PdLa2Ge2 (C2/m), substitutional nickel impurity at the palladium site, 1 in 6; DFT-r2SCAN; density of states within about 0.4 eV of the Fermi level: 0.561 states/eV per atom
WMoGeSi3 (Cmcm), Ga substituting for Ge, 25% Ga; DFT-r2SCAN; density of states within about 0.4 eV of the Fermi level: 0.202 states/eV per atom
Al4Ga4N7As (Cm); vdW-DF2; density of states within about 0.4 eV of the Fermi level: 0.037 states/eV per atom
Ti3Sn (Pm-3m), Cu substituting for Sn, 1 in 8; MS-PBEl; density of states within about 0.4 eV of the Fermi level: 1.341 states/eV per atom
SnNi2La2 (P4/mbm); DFT-HSE06; density of states within about 0.4 eV of the Fermi level: 0.494 states/eV per atom
In4Co2Sc3 (P-6), neutral cobalt antisite on the scandium site, 27-atom cell; DFT-PBEsol; density of states within about 0.4 eV of the Fermi level: 0.695 states/eV per atom; spin polarisation near the Fermi level: -14.15 %; net spin moment of the cell: 3.633 μB; largest spin moment on one atom: 1.546 μB
Zn7AuPt2 (P3m1); DFT-HSE06; density of states within about 0.4 eV of the Fermi level: 0.255 states/eV per atom
Cu4PdEr (F-43m); DFT-r2SCAN (remark: doubtful: the cells may be in different spin or electronic states, so their differences needn't come from the stated change); density of states within about 0.4 eV of the Fermi level: 1.090 states/eV per atom; spin polarisation near the Fermi level: -58.16 %; largest spin moment on one atom: 2.785 μB
MoHf4Ge3 (C2/c), substitutional silicon impurity at the germanium site (next to 2 Ge and 8 Hf), 1 in 12; HISS; density of states within about 0.4 eV of the Fermi level: 0.335 states/eV per atom
PtPd4MgGe (P4/mmm); DFT-r2SCAN; density of states within about 0.4 eV of the Fermi level: 0.650 states/eV per atom
AlRhIrMg (F-43m); LAK (remark: doubtful); density of states within about 0.4 eV of the Fermi level: 0.294 states/eV per atom
GaNi3Ca2Si4 (C222), substitutional cobalt impurity at the nickel site (4-fold site), 1 in 9; DFT-r2SCAN; density of states within about 0.4 eV of the Fermi level: 0.418 states/eV per atom
SnPd2 (P-62m), substitutional lead impurity at the tin site (11-fold site), 11.1% Pb; DFT-PBEsol (remark: doubtful); density of states within about 0.4 eV of the Fermi level: 0.309 states/eV per atom
Cu2Nb (P6/mmm), substitutional hafnium impurity at the niobium site, 1 in 12; r2SCAN+rVV10 (remark: doubtful); density of states within about 0.4 eV of the Fermi level: 0.284 states/eV per atom
MoAl5 (R-3c); DFT (LDA); density of states within about 0.4 eV of the Fermi level: 0.261 states/eV per atom
GaZnAg2Sc4 (R-3m), substitutional tantalum impurity at the scandium site (next to 4 Ag, 3 Ga and 1 Zn), 1 in 16; BEEF-vdW; density of states within about 0.4 eV of the Fermi level: 0.955 states/eV per atom